Calculated properties

Crystal	Space group	System	Theory	Result
orthorhombic WSnO4	-	+1% biaxial strain parallel to (100)	PET-OMAD-S (machine-learned potential)	ΔE vs. the undeformed cell 1.362 meV/atom; average in-plane stress (tensile positive) 1.620 GPa
C2 Nb1 Ta1	No. 174	under uniaxial strain of +2.25% in the [0001] direction, other dimensions fixed	PET-OMat-S (machine-learned potential)	ΔE vs. the undeformed cell 10.78 meV/atom; tension-positive uniaxial stress 12.06 GPa
ZB gallium arsenide	-	+1.5% biaxial strain parallel to (110)	GFN1-xTB (tight binding)	ΔE vs. the undeformed cell 3.621 meV/atom; average in-plane stress (tensile positive) 1.604 GPa
Al2 In1 N4 Sc1	No. 82	(001)-plane biaxial strain: -3%, cell clamped out of plane	DFT-LDA	ΔE vs. the undeformed cell 28.20 meV/atom; average in-plane stress (tensile positive) -13.18 GPa